DFT results

Compound, Space group, Functional, Remark, Formation enthalpy [eV per atom]
MnCoNiZn, F-43m, MS-PBEl, -, -0.2
In₅N₃Sb₂, "R-3m, #166", r2SCAN, -, 0.2
Cd3Hg2S4Se, R3m, HSE06, -, -0.6
TiIrCoGe, "I-4m2, #119", HSE06, -, -0.6
Mg₃AuGa₃Ge₂, "P-62m, #189", LDA, -, -0.3
Ge₇C₉, "P3m1, #156", PBEsol, -, 0.7
Ti₅NbC₂N₄, "Amm2, #38", optB86b-vdW, doubtful: it includes the strain energy of another functional's geometry, -1.1
Nb₂BP, "P6₃/mmc, #194", MS-PBEl, -, -0.8